At the HSE06 level, the point defect Ga_{Si} in 4H-carborundum (4H polytype, charge 0, spin 1/2, on the hexagonal site of Si, about C1 symmetry, nucleus: C with 3 Si at 1.85 to 1.87 Å and 1 Ga at 2.01 Å, 3.26 Å from the atom with the most spin) shows a carbon-13 contact hyperfine coupling of 10.4 MHz, a b(¹³C) (where A∥ = a + 2b) of 13.5 MHz, a net unpaired spin inside the atomic Voronoi polyhedron of 0.129 electrons, a spin-up minus spin-down s occupation in the atom's PAW sphere of 0.004 electrons and a p-projected spin magnetization within the atom's PAW sphere of 0.075 electrons.
At the PBEsol ΔSCF on r2SCAN+rVV10 geometries level, a C atom (bonded to H, O and 2 C) of intact adsorbed AlMe2(OiPr) on hydroxyl-covered monoclinic HfO₂(1̄11) with OH densities of 2.3 nm⁻² (terminal) and 2.3 nm⁻² (bridging) (θ = 0.76 nm⁻²) (remark: not checked against measurements) shows a C 1s XPS chemical shift vs. C bonded to H, O and 2 C in gaseous dimethylaluminium isopropoxide of -0.88 eV.
At the transition-state theory on rev-vdW-DF2//r2SCAN+rVV10 level, the reaction C4H7O2* + H* → C3H8 + CO2* at a full inhibitor layer of butanoic acid (bound by nPrCOOH + NH2* → C4H7O2* + NH3; 4.3 per nm²) on amorphous Si₃N₄ with surface densities of 4.3 NH₂ and 4.3 NH per nm² (A = 1.16 nm² per cell) (remark: r2SCAN+rVV10 missed its lab check on layers' densities and losses; its edge-sharing tetrahedra may be unusually reactive; one patch of a glass that a learned potential made; the slab has a lower form) shows an Arrhenius activation energy of the forward reaction at 250 °C of 3.30 eV, a log10 of the forward reaction rate constant in s⁻¹, T = 250 °C of -18.4 and a log kb (base 10, backward reaction, s⁻¹) at 250 °C of -18.8.
According to r2SCAN+rVV10, a surface Si atom (bonded to 3 Si, and to C of the adsorbate; 0.5 Å below the adsorbate-free surface's top heavy atom) beside intact adsorbed CO on clean Si(100)-p(2×2) surface with asymmetric dimers (θ = 0.85 nm⁻²) has a shortest Si-Si bond distance of 2.39 Å, a maximum Si–Si bond length of 2.43 Å and a surface–adsorbate Si–C bond length of 1.85 Å.
At the LAK on r2SCAN geometries level, an O atom (bonded to 1 In and 2 Ga; 3.48 Å from the defect) at interstitial H (charge -1; as a hydroxyl; nearest metals Zn at 2.4 Å, Ga at 2.5 Å, Ga at 2.7 Å, Zn at 2.9 Å and Zn at 2.9 Å) in amorphous-phase InGaZnO₄ (remark: such values missed their lab check; a learned potential made the glass; it may ionize in a larger cell; metals trap two of the electrons, and in HSE06 such forms are almost never as stable as charge +1) shows a ¹⁷O quadrupolar coupling constant C_Q of 4.68 MHz.
According to r2SCAN + Boltzmann transport with a constant relaxation time, NiCuSb₂ (P3̄m1, #164) (r2SCAN-relaxed structure) (remark: this method missed its lab check on Hall coefficients for a constant mean free path; the mean Hall coefficient's sign depends on the scattering that is assumed) has a low-field Hall coefficient R0 for H ∥ a at T = 295 K of -0.161 ×10⁻¹⁰ m³/C, an ordinary weak-field Hall coefficient at 295 K with the field along the c axis (negative for electron-like carriers) of 0.426 ×10⁻¹⁰ m³/C and an ordinary Hall coefficient R0 in the weak-field limit at 295 K, averaged over directions (negative for electron-like carriers) of 0.035 ×10⁻¹⁰ m³/C.
At the rev-vdW-DF2 level, the surface reaction CHNC_ads → CH_ads + CN_ads over Rh(111) shows a length of the breaking N-C bond in the transition state of 1.79 Å, a modulus of the imaginary harmonic frequency of the transition structure on a rigid slab of 541 cm^-1, a total net Bader charge of the adsorbed species in the TS geometry of -0.65 e and a zero-point energy contribution to the forward activation barrier of -0.07 eV.
According to transition-state theory on HSE06-D3(BJ)//r2SCAN+rVV10, the reaction O-H* + MoO2Cl2 → O-MoO2Cl* + HCl at a full inhibitor layer of CF3COOH (bound by CF3COOH + OH* → C2O2F3* + H2O; 3.4 per nm²) on amorphous SiO₂ with 4.1 OH/nm² (1.45 nm² supercell, gas pressure 10 Pa) (remark: not checked against measurements; one patch of a glass that a learned potential made; the slab has a lower form; with estimated vibrations) has a log10 of the site-normalized net reaction rate in s⁻¹ at 250 °C, with competing channels neglected of -11.9, a log10 of the site-normalized net reaction rate in s⁻¹ at 400 °C, with competing channels neglected of -9.4 and a log10 of the site-normalized net reaction rate in s⁻¹ at 550 °C, with competing channels neglected of -7.9.